First-principles data

Task: estimate the r2SCAN+rVV10 result for GeSi₂As₃ [C2/m, no. 12].
Answer: rms displacement at 298 K (As, a) 0.117 Å, rms displacement at 298 K (As, b) 0.095 Å and rms displacement at 298 K (As, c) 0.108 Å

Task: estimate the DFT-r2SCAN result for LuY₃O₆ [C2, no. 5].
Answer: rms displacement at 298 K (O, a) 0.074 Å, rms displacement at 298 K (O, b) 0.074 Å and rms displacement at 298 K (O, c) 0.074 Å

Task: estimate the DFT-r2SCAN result for ordered Na₀.₅Li₀.₅NbO₂ [P-3m1, no. 164].
Answer: rms displacement at 298 K (O, c) 0.061 Å and rms displacement at 298 K (O, perpendicular to c) 0.064 Å

Task: estimate the DFT-r2SCAN result for BaNd₂PtO₅ [P4/mbm, no. 127].
Answer: rms displacement at 298 K (Ba, c) 0.102 Å, rms displacement at 298 K (Ba, perpendicular to c) 0.093 Å, rms displacement at 298 K (Nd, c) 0.071 Å, rms displacement at 298 K (Nd, perpendicular to c) 0.063 Å, rms displacement at 298 K (Pt, c) 0.053 Å and rms displacement at 298 K (Pt, perpendicular to c) 0.063 Å

Q: What does DFT-r2SCAN give for lithium strontium orthosilicate [P3₁21, no. 152]?
A: The rms displacement at 298 K (Li, c) is 0.098 Å, the rms displacement at 298 K (Li, perpendicular to c) is 0.101 Å, the rms displacement at 298 K (Sr, c) is 0.073 Å, the rms displacement at 298 K (Sr, perpendicular to c) is 0.080 Å, the rms displacement at 298 K (Si, c) is 0.061 Å and the rms displacement at 298 K (Si, perpendicular to c) is 0.065 Å.

Task: estimate the DFT-r2SCAN result for VCr2Ga [Ama2].
Answer: rms displacement at 298 K (V, a) 0.070 Å, rms displacement at 298 K (V, b) 0.069 Å, rms displacement at 298 K (V, c) 0.069 Å, rms displacement at 298 K (Cr, a) 0.070 Å, rms displacement at 298 K (Cr, b) 0.071 Å and rms displacement at 298 K (Cr, c) 0.073 Å

Q: What does r2SCAN+U give for Mg14ZnMnO16 [Pmmm]?
A: The rms displacement at 298 K (Mg, a) is 0.065 Å, the rms displacement at 298 K (Mg, b) is 0.064 Å, the rms displacement at 298 K (Mg, c) is 0.064 Å, the rms displacement at 298 K (Zn, a) is 0.066 Å, the rms displacement at 298 K (Zn, b) is 0.061 Å and the rms displacement at 298 K (Zn, c) is 0.072 Å.

Task: estimate the r2SCAN+rVV10 result for Ba₂MgAsP [Cmc2₁, no. 36].
Answer: rms displacement at 298 K (As, a) 0.094 Å, rms displacement at 298 K (As, b) 0.104 Å, rms displacement at 298 K (As, c) 0.095 Å, rms displacement at 298 K (P, a) 0.091 Å, rms displacement at 298 K (P, b) 0.104 Å and rms displacement at 298 K (P, c) 0.112 Å

Task: estimate the DFT-r2SCAN result for Gd2GeO5 [P21/c].
Answer: rms displacement at 298 K (Gd, a) 0.071 Å, rms displacement at 298 K (Gd, b) 0.068 Å, rms displacement at 298 K (Gd, c) 0.069 Å, rms displacement at 298 K (Ge, a) 0.066 Å, rms displacement at 298 K (Ge, b) 0.062 Å and rms displacement at 298 K (Ge, c) 0.069 Å

Q: What does r2SCAN+rVV10 give for Sr₂MgAs₂ [Cmc2₁, no. 36]?
A: The rms displacement at 298 K (Sr, a) is 0.099 Å, the rms displacement at 298 K (Sr, b) is 0.107 Å, the rms displacement at 298 K (Sr, c) is 0.108 Å, the rms displacement at 298 K (Mg, a) is 0.092 Å, the rms displacement at 298 K (Mg, b) is 0.104 Å and the rms displacement at 298 K (Mg, c) is 0.112 Å.

Task: estimate the DFT-r2SCAN result for CaNb₂O₃(PO₄)₂ [C2/c, no. 15].
Answer: rms displacement at 298 K (P, a) 0.064 Å, rms displacement at 298 K (P, b) 0.072 Å, rms displacement at 298 K (P, c) 0.063 Å, rms displacement at 298 K (O, a) 0.100 Å, rms displacement at 298 K (O, b) 0.096 Å and rms displacement at 298 K (O, c) 0.094 Å

Q: What does DFT-r2SCAN give for B₈O [Pm, no. 6]?
A: The rms displacement at 298 K (B, a) is 0.056 Å, the rms displacement at 298 K (B, b) is 0.056 Å, the rms displacement at 298 K (B, c) is 0.056 Å, the rms displacement at 298 K (O, a) is 0.062 Å, the rms displacement at 298 K (O, b) is 0.047 Å and the rms displacement at 298 K (O, c) is 0.055 Å.

Task: estimate the DFT-r2SCAN result for Ni₂FeSe₄ [C2/m, no. 12].
Answer: rms displacement at 298 K (Se, a) 0.100 Å, rms displacement at 298 K (Se, b) 0.086 Å and rms displacement at 298 K (Se, c) 0.087 Å

Q: What does r2SCAN+rVV10 give for Ba₂Cu₂ZrSe₅ [C2/m, no. 12]?
A: The rms displacement at 298 K (Zr, a) is 0.105 Å, the rms displacement at 298 K (Zr, b) is 0.106 Å, the rms displacement at 298 K (Zr, c) is 0.098 Å, the rms displacement at 298 K (Se, a) is 0.099 Å, the rms displacement at 298 K (Se, b) is 0.096 Å and the rms displacement at 298 K (Se, c) is 0.096 Å.

Task: estimate the DFT-r2SCAN result for Fe₆Ge₂Si [P-62m, no. 189].
Answer: rms displacement at 298 K (Fe, c) 0.075 Å, rms displacement at 298 K (Fe, perpendicular to c) 0.079 Å, rms displacement at 298 K (Ge, c) 0.083 Å, rms displacement at 298 K (Ge, perpendicular to c) 0.072 Å, rms displacement at 298 K (Si, c) 0.070 Å and rms displacement at 298 K (Si, perpendicular to c) 0.074 Å

Q: What does DFT-r2SCAN give for calcium hydrogen difluoride [Fddd, no. 70]?
A: The rms displacement at 298 K (Ca, a) is 0.092 Å, the rms displacement at 298 K (Ca, b) is 0.093 Å, the rms displacement at 298 K (Ca, c) is 0.108 Å, the rms displacement at 298 K (H, a) is 0.142 Å, the rms displacement at 298 K (H, b) is 0.157 Å and the rms displacement at 298 K (H, c) is 0.163 Å.

Q: What does DFT-r2SCAN give for Pt₂GaCrO₈ [Cmmm, no. 65]?
A: The rms displacement at 298 K (Cr, a) is 0.058 Å, the rms displacement at 298 K (Cr, b) is 0.058 Å, the rms displacement at 298 K (Cr, c) is 0.050 Å, the rms displacement at 298 K (O, a) is 0.079 Å, the rms displacement at 298 K (O, b) is 0.069 Å and the rms displacement at 298 K (O, c) is 0.059 Å.

Task: estimate the r2SCAN+rVV10 result for AgIn₃As₂Se₂ [P-4m2, no. 115].
Answer: rms displacement at 298 K (Se, c) 0.122 Å and rms displacement at 298 K (Se, perpendicular to c) 0.146 Å

Task: estimate the DFT-r2SCAN result for Ca5In2P6 [Pbam].
Answer: rms displacement at 298 K (Ca, a) 0.096 Å, rms displacement at 298 K (Ca, b) 0.095 Å, rms displacement at 298 K (Ca, c) 0.106 Å, rms displacement at 298 K (In, a) 0.095 Å, rms displacement at 298 K (In, b) 0.098 Å and rms displacement at 298 K (In, c) 0.086 Å

Q: What does DFT-r2SCAN give for tin(IV) fluoride [I4₁/a, no. 88]?
A: The rms displacement at 298 K (Sn, c) is 0.071 Å, the rms displacement at 298 K (Sn, perpendicular to c) is 0.086 Å, the rms displacement at 298 K (F, c) is 0.095 Å and the rms displacement at 298 K (F, perpendicular to c) is 0.102 Å.

Task: estimate the DFT-r2SCAN result for SrNi₂Ge₂ [I4/mmm, no. 139].
Answer: rms displacement at 298 K (Sr, c) 0.090 Å, rms displacement at 298 K (Sr, perpendicular to c) 0.100 Å, rms displacement at 298 K (Ni, c) 0.097 Å, rms displacement at 298 K (Ni, perpendicular to c) 0.144 Å, rms displacement at 298 K (Ge, c) 0.141 Å and rms displacement at 298 K (Ge, perpendicular to c) 0.112 Å

Task: estimate the r2SCAN+rVV10 result for Sr5SnTe6 [C2/m].
Answer: rms displacement at 298 K (Sr, a) 0.112 Å, rms displacement at 298 K (Sr, b) 0.112 Å, rms displacement at 298 K (Sr, c) 0.112 Å, rms displacement at 298 K (Sn, a) 0.134 Å, rms displacement at 298 K (Sn, b) 0.134 Å and rms displacement at 298 K (Sn, c) 0.135 Å

Q: What does DFT-r2SCAN give for ordered RuSb₀.₅As₁.₅ [Pm, no. 6]?
A: The rms displacement at 298 K (Ru, a) is 0.055 Å, the rms displacement at 298 K (Ru, b) is 0.053 Å, the rms displacement at 298 K (Ru, c) is 0.054 Å, the rms displacement at 298 K (Sb, a) is 0.058 Å, the rms displacement at 298 K (Sb, b) is 0.061 Å and the rms displacement at 298 K (Sb, c) is 0.060 Å.

Task: estimate the DFT-r2SCAN result for Ti4Ge3Si [P21/m].
Answer: rms displacement at 298 K (Ti, a) 0.066 Å, rms displacement at 298 K (Ti, b) 0.070 Å, rms displacement at 298 K (Ti, c) 0.067 Å, rms displacement at 298 K (Ge, a) 0.067 Å, rms displacement at 298 K (Ge, b) 0.063 Å and rms displacement at 298 K (Ge, c) 0.070 Å